PBE0-D3(BJ)/SMD//B3LYP-D4 predicts that the aqueous cleavage of the Si-O bond of Si(OH)2F-OSi(OH)3 (a cluster model of SiO2) by HF with acetic acid (3 further explicit waters, etchant at 1 mol/L, its parts already together, an alternative to the lowest path found, associative path) (remark: this method missed its lab check) has a Gibbs free energy of activation ΔG‡ at 25 °C for the greatest climb from the reactants or any previously reached minimum of 42.6 kJ mol⁻¹.

r2SCAN+rVV10 on rescaled rev-vdW-DF2 geometries gives F in place of one Pd atom 1.9 Å below the Pd(100) surface (remark: the same calculation in rev-vdW-DF2 missed its lab check on pure metals; metastable, as the impurity lies over 1 eV lower away from the site) an energy to replace one palladium atom with fluorine, referred to gaseous HF less half a molecule of H2 and to solid palladium of 2.58 eV and a solute segregation energy (zero at the corresponding site 3.9 Å deep, negative where this site is more stable) of 0.07 eV.

optB88-vdW//rev-vdW-DF2 predicts that Si3H8* → SiH3SiHSiH3* + H* on the Si-terminated NbSi2(10-12) surface (remark: not checked against measurements) has a ΔE_r (each adsorbed species calculated separately) of -0.75 eV.

LC-ωPBE-D3(BJ)/SMD//B3LYP-D4 predicts that H2O2 + InCl2(PH2)(H2O) → H2O + InCl2(OPH2)(H2O) (in water) (undissociated molecules at 1 mol/L in pure water, no explicit solvent) (remark: checked against only a few measurements) has a ΔG at 25 °C of -288.5 kJ mol⁻¹.

optB88-vdW//rev-vdW-DF2 predicts that the dissociation of adsorbed CH3 to adsorbed CH2 and H on Sc/Si-terminated ScSi(010) (unit cell with c < a < b) (remark: the same calculation in rev-vdW-DF2 missed its lab check; the program warned about an electronic state) has an activation energy from the adsorbed reactant of 1.63 eV.

HSE06 predicts that an O vacancy holding two H (charge +1; as H2; the missing O was bonded to 2 In, 1 Ga and 1 Zn; nearest metals Zn at 2.2 Å, Ga at 2.3 Å, In at 2.6 Å, In at 2.6 Å and Ga at 3.2 Å) in amorphous InGaZnO4 with a low mass density of 4.75 g cm⁻³ (remark: not checked against measurements; a learned potential made the glass) has an energy of charge state q minus the mean energy of states q−1 and q+1 (q is never stable when positive) of 1.71 eV.

optB88-vdW//r2SCAN+rVV10 gives the reaction F* + MoOCl4 → MoOFCl4* (bound by one of its O in the place of that F) on amorphous Al2O3 with 7.2 F per nm² (1.11 nm² cell) (remark: r2SCAN+rVV10 missed its lab check on barriers; one patch of a glass that a learned potential made; the slab has a lower form) an apparent activation energy relative to the separated reactants of -0.25 eV.

r2SCAN with semicore states gives the 54 In atoms in amorphous In-Ga mixed oxide with a molar In-to-Ga ratio of 3:1 (defect-free, quenched sample 2) (remark: such values missed their lab check, which had only other elements; a learned potential made the glass) a site-averaged absolute value of C_Q for ¹¹⁵In (all In sites) of 236 MHz, a site-averaged magnitude of the ¹¹⁵In NMR quadrupolar coupling C_Q (20 sites with 5 O in the first coordination shell) of 256 MHz and a site-averaged magnitude of the ¹¹⁵In NMR quadrupolar coupling C_Q (31 sites with 6 O in the first coordination shell) of 214 MHz.

transition-state theory on PBE0-D3(BJ) on r2SCAN+rVV10 geometries gives one Ar atom in SiCO glass without hydrogen (carbon content 9 at.%, represented by Si42C10O64) (remark: not checked against measurements; the glass is a bond-switching model; may hold only below about 10^5 Pa; uncertain by an order of magnitude or more; a real film may be far more permeable; in some cells the top is approximate, as no saddle converged) a lg P at 25 °C (permeability P in mol/(m·s·Pa), dilute permeant, median over 5 cells) of -29.7.

RPBE-D3//r2SCAN+rVV10 gives GeCl4 on Si(100)-(2×1) with each dimer atom capped by a single Cl (coverage 0.85 per nm², intact) (remark: not checked against measurements) an adsorption energy, negative when adsorption is favourable of -0.26 eV.

transition-state theory on optB88-vdW//r2SCAN+rVV10 gives the reaction Hf(NEtMe)4 → Hf(NEtMe)3* + NEtMe* (Hf(NEtMe)4 = tetrakis(ethylmethylamido)hafnium) at a full inhibitor layer of ethanol (bound by EtOH → C2H5O* + ½ H2; 5.7 per nm²), less one molecule per cell, on bare Ru(0001) slab (1.57 nm² cell, gas at 10 Pa) (remark: not checked against measurements; a product has no bond to the surface, and might desorb; from a constrained structure, not a true saddle; includes a rearrangement of the surface; the inhibitors move aside, over an unknown barrier; the product can fall back, so it assumes a further step that takes 1 s; with estimated vibrations) a log10 of the net rate per site in s⁻¹ at 150 °C, for this reaction in the absence of competing ones of -7.5, a log10 of the net rate per site in s⁻¹ at 250 °C, for this reaction in the absence of competing ones of -7.4 and a log10 of the net rate per site in s⁻¹ at 350 °C, for this reaction in the absence of competing ones of -8.1.

transition-state theory on HSE06-D3(BJ)//r2SCAN+rVV10 predicts that the reaction O-H* + Hf(NMe2)4 → O-Hf(NMe2)3* + HNMe2 (Hf(NMe2)4 = tetrakis(dimethylamido)hafnium) at a full inhibitor layer of butylphosphonic acid (bound by BuPO3H2 + OH* → PC4H10O3* + H2O; 3.4 per nm²), less one molecule per cell, on non-crystalline SiO2 with 4.1 surface OH groups per square nanometer (1.45 nm² cell, gas at 10 Pa) (remark: not checked against measurements; a higher saddle may lie on the way; an unconfirmed saddle; one patch of a glass that a learned potential made; the separated products may be too high; the slab has a lower form; with estimated vibrations) has a log10 of the net rate per site in s⁻¹ at 150 °C, for this reaction in the absence of competing ones of 3.9, a log10 of the net rate per site in s⁻¹ at 250 °C, for this reaction in the absence of competing ones of 2.4 and a log10 of the net rate per site in s⁻¹ at 350 °C, for this reaction in the absence of competing ones of 1.2.